{"compound": "ZrSnO4", "space_group": "Pca21", "method": "r2SCAN meta-GGA", "shear modulus [GPa]": 79.2, "Young's modulus [GPa]": 207}